DFT results

Crystal	Symmetry	Functional	Result
LiScMo$_{2}$O$_{8}$	#164	r2SCAN	ΔH$_{f}$ -2.52 eV atom⁻¹
CsVB$_{2}$O$_{6}$	#9	r2SCAN	hydrostatic piezoelectric coefficient d$_{h}$ 13.2 pC/N; highest piezoelectric charge constant in shear 23.2 pC/N; largest squared coupling factor of the thickness-shear mode 6.7 %
GeAs$_{4}$Te$_{7}$	#164	r2SCAN	calculated Kane energy at the minimum direct band gap 6.17 eV; calculated energy of the absorption threshold above the fundamental gap 0.16 eV
La$_{4}$Rh$_{3}$	#220	a learned potential, quasi-harmonic to first order, on a structure that the potential relaxed and DFT didn't	orientationally averaged coefficient of linear thermal expansion α at room temperature from a machine-learned interatomic potential 11.0 10⁻⁶/K; MLIP-predicted mean CLTE, 300 K to 1000 K 11.2 10⁻⁶/K; mean Grüneisen constant at room temperature using a machine-learned force field 1.43; thermal pressure coefficient αK_T at room temperature (MLIP) 2.29 MPa/K; axial thermal expansivity along a at room temperature using a machine-learned force field 11.0 10⁻⁶/K; b-axis CTE at room temperature (ML potential) 11.0 10⁻⁶/K